Calculated properties

hexagonal CdCaOS in P6₃mc, #186 (under uniaxial strain of +1.5% in the [0001] direction) was studied in SCAN, where its electron effective mass equals 0.29 m0. Within WC, α-cristobalite-like CO₂ is found to have an electron effective mass of 0.93 m0. Within DFT (r2SCAN), tetragonal Al₂GeSe in I4̄2d, #122 (-2.4% (001) biaxial strain) is found to have an electron effective mass of 0.33 m0. Within GFN1-xTB (tight binding), hexagonal BP in P6₃/mmc, #194 (+0.75% (0001) biaxial strain) (remark: doubtful) is found to have an electron effective mass of 0.27 m0. When unstrained BP (zincblende, F-43m) is measured, the electron mass is 0.67 m_e (300 K). Within TASK, orthorhombic InS in Pnnm, #58 (under uniaxial strain of +0.5% in the [001] direction) is found to have an electron effective mass of 0.56 m0. Experimentally, unstrained InS (orthorhombic, Pnnm) has an electron mass of 0.4 m_e. Within DFT (r2SCAN), monoclinic OsAsSe in P2₁/c, #14 is found to have an electron effective mass of 1.27 m0. monoclinic Na₃K₂Br₅ in C2/m, #12 was studied in SCAN, where its electron effective mass equals 0.37 m0. Within hybrid DFT (HSE06), rhombohedral Tl₂PbSe₂O₈ in R3̄m, #166 is found to have an electron effective mass of 1.02 m0. Within MS2, trigonal GaB₂P₂Sb in P3m1, #156 is found to have an electron effective mass of 0.33 m0. beta-Lu₂Si₂O₇ (at 3 GPa) was studied in WC, where its electron effective mass equals 0.48 m0. Within rev-vdW-DF2, orthorhombic SiTe in Cmc2₁, #36 is found to have an electron effective mass of 0.20 m0. rhombohedral ZnHg₂BeTe₄ in R3m, #160 was studied in DFT (r2SCAN), where its electron effective mass equals 0.06 m0. tetragonal BeCN₂ in I4̄2d, #122 (+1.5% (001) biaxial strain) was studied in GLLB-SC (remark: doubtful: the differences between the cells may be largely numerical noise or rounding), where its electron effective mass equals 0.95 m0. tetragonal Ga₃CuAs₂Se₂ in P4̄m2, #115 was studied in DFT (r2SCAN), where its electron effective mass equals 0.05 m0. orthorhombic C₅H₅BrClN in Pca2₁, #29 (at 2 GPa) was studied in HISS, where its electron effective mass equals 2.30 m0. rhombohedral Pb₄SSe₂Te in R3m, #160 was studied in r²SCAN-L (remark: doubtful), where its electron effective mass equals 0.16 m0. triclinic C₂Cl₁₆Si₆ in P1̄, #2 (at 3 GPa) was studied in DFT (LDA), where its electron effective mass equals 1.04 m0. tetragonal Ca₃PClBr₂ in P4/mmm, #123 (in the Ca₃AsClBr₂ lattice) was studied in hybrid DFT (HSE06), where its electron effective mass equals 0.43 m0. orthorhombic MoW₃O₁₂ in Pmmm, #47 was studied in DFT (r2SCAN) (remark: doubtful), where its electron effective mass equals 0.26 m0. tetragonal AlCuTe₂ in I4̄2d, #122 (-1.5% (001) biaxial strain) was studied in DFT (r2SCAN) (remark: doubtful), where its electron effective mass equals 0.37 m0. Within TASK, tetragonal Te in P4₁, #76 is found to have an electron effective mass of 0.54 m0. Measurements on Te (P3121) find an electron mass of 0.08 m_e (density-of-states). monoclinic Mo₄ZrHfO₁₆ in C2, #5 (+0.5% (001) biaxial strain) was studied in DFT-PBEsol, where its electron effective mass equals 1.62 m0. W2HfS5Te in Cm was studied in rev-vdW-DF2 (remark: doubtful: the gap is so narrow that the bands may be inverted), where its electron effective mass equals 1.40 m0. Within r²SCAN+D3(BJ), monoclinic C₁₆H₁₁BrO in P2₁/c, #14 (at 1 GPa) (remark: doubtful) is found to have an electron effective mass of 7.58 m0. monoclinic Ag₂BaSiS₃Se in P2₁, #4 was studied in DFT-PBEsol, where its electron effective mass equals 0.20 m0. Within LAK, ZrPtSSe3 in Pm (remark: doubtful) is found to have an electron effective mass of 0.51 m0. Within HSE06+D3, triclinic C₄H₈N₂O₂Se in P1̄, #2 (under uniaxial strain of -1.5% in the [010] direction) (remark: doubtful: the differences between the cells may be largely numerical noise or rounding) is found to have an electron effective mass of 3.16 m0. Within DFT-PBEsol, K2PtBr6 in P4/mnc (remark: doubtful) is found to have an electron effective mass of 0.66 m0. ScY2GaN4 in Cmmm (on the lattice of ScIn2GaN4) was studied in DFT (r2SCAN), where its electron effective mass equals 0.27 m0. Within DFT (LDA), Li2NbVTe4 in P-6m2 is found to have an electron effective mass of 1.00 m0. tetragonal TiZrMg₂O₆ in P4/mmm, #123 was studied in PBEsol+U, where its electron effective mass equals 0.27 m0. rhombohedral ZnNa₄P₂ in R3̄m, #166 was studied in DFT-PBEsol, where its electron effective mass equals 0.20 m0.